[HSE06-D3(BJ)//r²SCAN+rVV10] NiF2(110) facet, reaction Ni* + 2 F* + 2 NH3(g) → Ni vacancy + NiF2(NH3)2(g) at a top Ni atom (originally bonded to 5 F), 1.20 nm² surface cell (remark: not checked against measurements; a structure isn't fully relaxed; another spin state is close in energy): ΔE_rxn per atom removed (overall reaction) = 2.94 eV
[harmonic transition-state theory on optB88-vdW//rev-vdW-DF2] Al(N,N'-diisopropylacetamidinate)Cl2* → AlCl2* + N,N'-diisopropylacetamidinate* on Al-terminated Ni2Al3(10-11), iPr-amd: N,N'-diisopropylacetamidinate (remark: the same calculation in rev-vdW-DF2 missed its lab check on barriers): 200 °C forward rate constant, log10(k/s⁻¹) = 5.9, 300 °C forward rate constant, log10(k/s⁻¹) = 7.3, 400 °C forward rate constant, log10(k/s⁻¹) = 8.3, base-10 logarithm of the per-site reverse rate constant in s⁻¹ at 300 °C and unit coverages = 1.5, log10 of the reaction probability per gas-surface collision at 300 °C = 0.0
[rev-vdW-DF2] reaction SiH2Cl2* → SiH2Cl* + Cl* on Si-terminated NbSi2(10-12) precovered with 7.8 CH3O per nm², surface cell area 1.53 nm² (remark: this method missed its lab check on clean surfaces' barriers; the surface itself rearranges; the layer rearranges into a higher form than its reference, and a lower one may exist; only an estimate, as no saddle converged; further bonds break past the saddle): reverse reaction barrier with respect to separately adsorbed products = 1.17 eV, ETS relative to the gas-phase reactant = 1.23 eV
[r2SCAN] amorphous phase of In-Ga-Zn-O with 2:1:2 cation stoichiometry, O atom (bonded to 1 In, 1 Ga and 1 Zn at 1.83 to 2.25 Å), pristine, quenched model 7 (remark: such values missed their lab check; a learned potential made the glass): oxygen-17 quadrupolar coupling C_Q = 5.79 MHz, EFG tensor asymmetry = 0.50
[r2SCAN] Mo (Im-3m), ordered alloy with Pt on 1 of 16 Mo sites, neutral Mo15Pt cell of symmetry Pm-3m, in tension along [100], other stresses relaxed: length of the most stretched Mo–Mo bond at 0% tensile strain = 3.204 Å, length of the most stretched Mo–Mo bond at 1% tensile strain = 3.239 Å, length of the most stretched Mo–Mo bond at 2.5% tensile strain = 3.293 Å, length of the most stretched Mo–Mo bond at 5% tensile strain = 3.384 Å, length of the most stretched Mo–Mo bond at 7.5% tensile strain = 3.479 Å, length of the most stretched Mo–Mo bond at 10% tensile strain = 3.575 Å
[r²SCAN+rVV10] Cu(100)-supported Fe6 cluster, lowest-energy 3D or upright configuration: smallest Fe-Fe separation within the cluster = 2.32 Å, shortest distance to a surface Cu atom = 2.36 Å, overall charge state of the cluster from Bader charge analysis = 1.01 e, Hirshfeld-partitioned net spin moment on the supported cluster = 18.8 μ_B, E_adh (vs. isolated cluster at its as-adsorbed geometry, positive if bound) = 10.69 eV
[rev-vdW-DF2//r²SCAN+rVV10] F/NH-terminated β-Si3N4(0001) (6.0 F/nm², 6.0 NH/nm²), etch step H(g) → H (on the site's own Si), with the surface's N-Si parted (the first reaction of H• near the Si-N back bond (to *NH) of (*N)2(*NH)SiF), 1.50 nm² surface cell (remark: r2SCAN+rVV10 missed its lab check on barriers; a lower path may exist; another bond may react more easily; semilocal DFT tends to lower or remove radicals' barriers; the saddle may be that of another motion): E(TS) − E(adsorbed reactants) = 0.97 eV, energy of the transition state with respect to the infinitely separated reactants = 0.88 eV, backward barrier = -0.02 eV, effective barrier (largest energy rise from an earlier to a later state along the pathway) = 0.99 eV
[r²SCAN on HSE06 geometries] zircon-type hafnium silicate, yttrium-yttrium pair (Y_Hf–Y_Hf), charge 0, spin 1, about C2h symmetry, nucleus: Y with 8 O at 2.13 to 2.45 Å, part of the defect, 2.35 Å from the atom with the most spin, mean of 2 alike (remark: the isotropic part lacks core polarization): isotropic HFCC of ⁸⁹Y = 3.22 MHz, ⁸⁹Y dipolar hyperfine coupling constant T (A∥ = A_iso + 2T) = 0.13 MHz